DFT results

At the rev-vdW-DF2 on r²SCAN+rVV10 geometries level, the reaction Al-O + HF → Al-F + H-O of one molecule with one Al-O bond in vitreous Al₂O₃ (scission of a representative 1.74 Å bond, with 4 O around the attacked aluminum and 3 Al around the leaving oxygen, whose other bonds lie 114° and 116° from it) (remark: the same calculation in r2SCAN+rVV10 missed its lab check on reaction energies; a learned potential made the glass; other bonds change too; the search is unsure in glasses with a metal; the molecule splits at another bond first; the attacked bond doesn't fully break) shows an overall reaction energy from the free gas molecule and guest-free glass to the product (negative if downhill) of 0.66 eV.
At the r2SCAN meta-GGA level, an O atom (bonded to 2 In and 1 Zn at 1.89 to 2.14 Å) in amorphous In-Ga-Zn-O (In:Ga:Zn = 2:1:1) (melt-quench model no. 1, without defects) (remark: such values missed their lab check; a learned potential made the glass) shows an oxygen-17 quadrupolar coupling C_Q of 4.45 MHz and an electric field gradient asymmetry parameter of 0.68.
At the HSE06 on r²SCAN geometries level, an In atom (bonded to 5 O; 3.40 Å from the defect) at interstitial H (charge -1; as H on metal; nearest metals In at 1.8 Å, In at 2.0 Å, In at 3.1 Å, In at 3.4 Å and In at 3.4 Å) in amorphous-phase In₂O₃ (remark: such values missed their lab check, which had only other elements; a learned potential made the glass; usually not the lowest form at this charge; includes a lasting rearrangement of the glass) shows a C_Q (e²qQ/h) of ¹¹⁵In of -60 MHz.
According to harmonic transition-state theory on rev-vdW-DF2, the reaction Al(C2H5)2F* → Al(C2H5)2* + F* on Al-terminated Al3Ta(110) (remark: this method missed its lab check on barriers) has a log₁₀ of the forward rate constant k_f (s⁻¹) at 200 °C of 5.9, a log₁₀ of the forward rate constant k_f (s⁻¹) at 300 °C of 7.2, a log₁₀ of the forward rate constant k_f (s⁻¹) at 400 °C of 8.0, a log10 of the reverse rate coefficient in s⁻¹ per surface site at 300 °C, for unit coverages of the reacting species of 11.7 and a common logarithm of the reaction probability per molecule striking the surface from the gas at 300 °C of 0.0.
At the LAK level, Zr5Ge3 in P63/mcm (r2SCAN structure) shows an average Fermi velocity of 4.10 ×10⁵ m/s.
According to LC-ωPBE-D3(BJ)/SMD//B3LYP-D4 with no outer waters, the aqueous conversion of [Sn(OH)4(H2O)2] (distorted octahedral, singlet) to [Sn(OH)4] (tetrahedral, singlet) (balanced by liquid water) (remark: not checked against measurements) has a ΔG° at 25 °C of 7.2 kJ/mol.
According to RPBE//rev-vdW-DF2, the reaction Ta(N(CH3)2)(NH)* → Ta(HN(CH3)2)N* on N-terminated ε-TaN(10-11) (remark: this method puts whole depositions too far uphill) has an energy change of the surface reaction, each species adsorbed on its own of 0.14 eV.
At the transition-state theory on rev-vdW-DF2//r²SCAN+rVV10 level, aniline adsorbed on a-SiO₂ with an OH site density of 4.1 sites/nm² (1.45 nm² periodic slab, gas held at 10 Pa) (remark: not checked against measurements; one patch of a glass that a learned potential made; the slab has a lower form) shows a log10 of the equilibrium fractional coverage by the intact molecule at 250 °C, ignoring reactions of -4.1.
At the scalar-relativistic Hartree-Fock level, a free pair of neutral oxygen and sodium atoms (CM-frame energies, classical scattering off the repulsive wall of the lowest electronic state found) (remark: not checked against measurements) shows a transport cross section at 100 eV of 1.69 Å², a transport cross section at 300 eV of 0.874 Å², a transport cross section at 1000 eV of 0.381 Å² and a transport cross section at 3000 eV of 0.140 Å².
According to LAK on r²SCAN geometries, a Ga atom (bonded to 5 O; 2.70 Å from the defect) at interstitial H (charge -1; as a hydroxyl; nearest metals Zn at 2.3 Å, Zn at 2.4 Å, Ga at 2.7 Å, Zn at 2.7 Å and Ga at 2.7 Å) in amorphous In-Ga-Zn-O (In:Ga:Zn = 2:2:1) (remark: such values missed their lab check; a learned potential made the glass; the structure isn't a minimum in HSE06; metals trap two of the electrons, and in HSE06 such forms are almost never as stable as charge +1; the sign means little, as η is near 1) has a gallium-71 quadrupolar coupling C_Q of -21.2 MHz.
According to r²SCAN+rVV10, the reaction Ru(tmm)(CO)3 → Ru(tmm)(CO)2* + CO* (Ru(tmm)(CO)3 = tricarbonyl(trimethylenemethane)ruthenium) at a full inhibitor layer of butylphosphonic acid (bound by BuPO3H2 → PC4H10O3* + ½ H2; 5.4 per nm²) on bare W(110) (1.48 nm² cell) (remark: not checked against measurements; from a constrained structure, not a true saddle; the inhibitors move aside, over an unknown barrier) has an E_TS − E(separated reactants) of 7.82 eV, a transition-state energy relative to the adsorbed state of 8.31 eV and a transition-state energy difference between the inhibited and uninhibited surfaces (inhibited − uninhibited, each at its best site) of 13.55 eV.
At the DD-PBE0 level, O interstitial in amorphous InGaZnO₄ (at a site where it rests at charge 0 as a peroxide ion, with O bonded to Ga at 1.85 Å, In at 2.28 Å, In at 2.29 Å, and O bonded to Zn at 1.96 Å, In at 2.22 Å) (remark: a learned potential made the glass; not checked against measurements, and a related check on crystals missed; a single hole may be bound too weakly; one site in one model) shows a defect correlation energy U_eff of -0.94 eV.